Computed values

compound  case  functional  remark  result
a shorted capacitor of polar (Pca21) Hf0.5Zr0.5O2 (001) between Ti-ended TiN(111) electrodes  8 cation planes thick, ordered alloy, rock-salt TiN strained to fit the film, abrupt single-domain model, polarization counted from cubic fluorite, with Al in place of the metal of the electrode's first plane at its top interface, polarized toward the top interface, planes counted from the interface that the polarization points away from  r²SCAN+rVV10  not checked against measurements; the film became distorted at an interface  layer-averaged cation Bader charge (cation layer 7) 2.54 e; layer-averaged cation Bader charge (cation layer 8) 2.20 e
ferroelectric Pca2_1 Hf0.5Zr0.5O2(001) film sandwiched between W(110) electrodes under short-circuit conditions  8 cation planes thick, ordered alloy, bcc W strained to fit the film, single domain, polarization counted from cubic fluorite, with Ge in place of all the outermost cations at its top interface, polarized away from the top interface, planes counted from the interface that the polarization points away from  r²SCAN+rVV10  not checked against measurements; an interface reacted  layer-averaged cation Bader charge (cation layer 7) 2.67 e; layer-averaged cation Bader charge (cation layer 8) 2.32 e
ferroelectric Pca2_1 Hf0.5Zr0.5O2(001) film sandwiched between Zr(0001) electrodes under short-circuit conditions  8 cation planes thick, ordered alloy, hcp Zr strained to fit the film, abrupt single-domain model, polarization counted from cubic fluorite, polarized from bottom to top, with one O moved from the film's outermost layer into the electrode at the bottom interface, one per 79 Å², neutral cell, planes counted from the interface that the polarization points away from  r²SCAN+rVV10  not checked against measurements; the electrode is strained by up to 6.6%; an electrode reconstructed  layer-averaged cation Bader charge (cation layer 7) 2.66 e; layer-averaged cation Bader charge (cation layer 8) 2.01 e
wurtzite AlN(0001) film sandwiched between O-terminated IrO2(101) electrodes under short-circuit conditions  8 cation planes thick, rutile IrO2 strained to fit the film, single domain, polarized from bottom to top, with one N vacancy in the outermost layer at the top interface, one per 50 Å², neutral cell, planes counted from the interface that the polarization points away from  r²SCAN+rVV10  not checked against measurements; an electrode reconstructed  layer-averaged cation Bader charge (cation layer 7) 2.27 e; layer-averaged cation Bader charge (cation layer 8) 2.23 e
short-circuited ZrB2(0001)/Ga0.67Sc0.33N(0001)/ZrB2(0001) capacitor with a wurtzite film and B-terminated electrodes  8 cation planes thick, ordered alloy with zigzag chains of the rarer cation, AlB2-type ZrB2 strained to fit the film, abrupt single-domain model, planes counted from the interface that the polarization points away from  r²SCAN+rVV10  not checked against measurements  layer-averaged cation Bader charge (cation layer 7) 1.69 e; layer-averaged cation Bader charge (cation layer 8) 1.58 e
wurtzite Al0.67Sc0.33N(0001) film sandwiched between Ti-terminated TiN(111) electrodes under short-circuit conditions  8 cation planes thick, ordered alloy with zigzag chains of the rarer cation, rock-salt TiN strained to fit the film, abrupt single-domain model, polarized from bottom to top, with one added N atom in the layer of cation plane 3 from the bottom, one per 55 Å², neutral cell, planes counted from the interface that the polarization points away from  r²SCAN+rVV10  not checked against measurements; the electrode is strained by up to 5.6%  layer-averaged cation Bader charge (cation layer 7) 2.22 e; layer-averaged cation Bader charge (cation layer 8) 1.76 e
ferroelectric Pca2_1 ZrO2(001) film sandwiched between Mo(110) electrodes under short-circuit conditions  10 cation planes thick, bcc Mo strained to fit the film, abrupt single-domain model, polarization counted from cubic fluorite, planes counted from the interface that the polarization points away from  r²SCAN+rVV10  not checked against measurements  layer-averaged cation Bader charge (cation layer 7) 2.68 e; layer-averaged cation Bader charge (cation layer 8) 2.68 e; layer-averaged cation Bader charge (cation layer 9) 2.67 e; layer-averaged cation Bader charge (cation layer 10) 2.26 e
a shorted capacitor of wurtzite Zn0.67Mg0.33O (0001) between Al-ended IrAl(001) electrodes  8 cation planes thick, ordered alloy with zigzag chains of the rarer cation, CsCl-type IrAl strained to fit the film, single domain, planes counted from the interface that the polarization points away from  r²SCAN+rVV10  not checked against measurements; the electrode is strained by up to 6.2%; an interface reacted  layer-averaged cation Bader charge (cation layer 7) 1.29 e; layer-averaged cation Bader charge (cation layer 8) 0.89 e
wurtzite-phase AlN(0001) layer between two aluminum (111) contacts held at the same potential  8 cation planes thick, fcc Al strained to fit the film, abrupt single-domain model, polarized from bottom to top, with one N vacancy in the layer of cation plane 6 from the bottom, one per 58 Å², neutral cell, planes counted from the interface that the polarization points away from  r²SCAN+rVV10  not checked against measurements; an electrode reconstructed  layer-averaged cation Bader charge (cation layer 7) 2.39 e; layer-averaged cation Bader charge (cation layer 8) 2.04 e
wurtzite Al0.86B0.14N(0001) film sandwiched between Si-terminated CoSi2(111) electrodes under short-circuit conditions  8 cation planes thick, ordered alloy with zigzag chains of the rarer cation, fluorite-type CoSi2 strained to fit the film, abrupt single-domain model, planes counted from the interface that the polarization points away from  r²SCAN+rVV10  not checked against measurements; the electrode is strained by up to 7.1%; an electrode reconstructed  layer-averaged cation Bader charge (cation layer 7) 2.37 e; layer-averaged cation Bader charge (cation layer 8) 2.25 e